{"formula": "NF3", "sg": "Pnma", "case": "(011) surface", "xc": "r2SCAN+rVV10", "E_surf [J m-2]": 0.1}
{"formula": "Mg2Pd (11-21)", "sg": "P6222", "xc": "r2SCAN meta-GGA", "E_surf [J m-2]": 0.9}
{"formula": "ordered FeSe1.5S0.5 (010)", "sg": "Pm", "case": "no spin", "xc": "r2SCAN+rVV10", "E_surf [J m-2]": 1.4}
{"formula": "Mg2TiAlB8", "sg": "Pmmm", "xc": "r2SCAN meta-GGA", "ΔEf [eV per atom]": -0.4}
{"formula": "TiVB2", "sg": "Pmma", "xc": "DFT (PBEsol)", "bulk modulus B [GPa]": 251}
{"formula": "Bi2SnS4", "sg": "R-3m", "xc": "Meep, on r2SCAN with the gap of HSE06", "polarization extinction ratio (PER) of the wire grid at 365 nm [dB]": 48.2, "transmittance of the wire-grid polariser at a wavelength of 365 nm [%]": 59}
{"formula": "Pt3Zn2Ga", "sg": "Pmmm", "xc": "optB86b-vdW", "ΔEf [eV per atom]": -0.6}
{"formula": "Ag7O8(SO4)", "sg": "F-43m", "xc": "r2SCAN meta-GGA", "magnetization M [μB/atom]": 0.0}
{"formula": "NiZn2", "sg": "Cmcm", "xc": "r2SCAN meta-GGA", "shear modulus of elasticity [GPa]": 58, "Young's modulus (Y) [GPa]": 154}
{"formula": "TiWC2", "sg": "P63/mmc", "xc": "r2SCAN meta-GGA", "net transport spin polarization along the majority-spin direction [%]": 0.00, "minimum plasma frequency over all directions [eV]": 1.58, "maximum plasma frequency over all directions [eV]": 2.03, "ρλ product [10⁻¹⁶ Ω m²]": 58.4, "minimum ρλ over the transport axes [10⁻¹⁶ Ω m²]": 51.7, "resistivity times electron mean free path along the axis where the product is largest [10⁻¹⁶ Ω m²]": 78.7}
{"formula": "half-Heusler ScPtSb (111)", "sg": "F-43m", "xc": "r2SCAN meta-GGA", "remark": "may be polar", "E_surf [J m-2]": 1.5}
{"formula": "MgPtBi", "sg": "F-43m", "xc": "r2SCAN meta-GGA", "volume [Å3/atom]": 23}